amorphous InGaZnO4, O atom (neighbours Ga at 1.97 Å (which has 5 O), In at 2.07 Å (5 O), In at 2.08 Å (5 O)), melt-quench model no. 2, without defects, 1 eV smearing, energy calibration from the experimental ZnO peak position by LAK with a full core hole on r2SCAN geometries (remark: not checked against measurements; a learned potential made the glass) => cross section at the 1st of 4 maxima in the O K-edge NEXAFS spectrum 0.80 Mb, O K-edge absorption cross section at the 2nd of 4 peaks 0.78 Mb, O K-edge XANES peak cross-section (peak 3 of 4) 0.58 Mb, oxygen K-edge X-ray absorption cross section at peak 4 of 4 0.40 Mb